(100) surface of β-ZrF4 with one ZrF4 unit added, reaction ZrI* + F* + HI(g) → ZrI2* + HF(g) at the added Zr atom (originally bonded to 6 F), surface unit cell of 1.54 nm²
functional: ωB97M-V//r2SCAN+rVV10
remark: not checked against measurements
reaction energy of the ligand's uptake: 0.42 eV

6-coordinate surface site on α-AlF3(01-12), reaction AlBr2* + F* + SiBr4(g) → AlBr3* + SiFBr3(g) at a top Al atom (originally bonded to 6 F), surface unit cell of 1.92 nm²
functional: RPBE//r2SCAN+rVV10
remark: not checked against measurements; a state may be metastable
reaction energy of the ligand's uptake: 1.06 eV

(01-12) GaF3 at the fivefold site, reaction Ga(N2H4)* + N2H4(g) → Ga(N2H4)2* at a top Ga atom (originally bonded to 5 F), surface unit cell of 2.01 nm²
functional: ωB97M-V//r2SCAN+rVV10
remark: not checked against measurements; a state may be metastable
reaction energy of the ligand's uptake: -1.58 eV

β-ZrF4(100) with one added ZrF4 unit, reaction Zr(dmae)2* + F* + Hdmae(g) → Zr(dmae)3* + HF(g) (dmae = 2-dimethylaminoethoxide) at the added Zr atom (originally bonded to 6 F), 1.54 nm² cell
functional: RPBE//r2SCAN+rVV10
remark: not checked against measurements
reaction energy of the ligand's uptake: 1.60 eV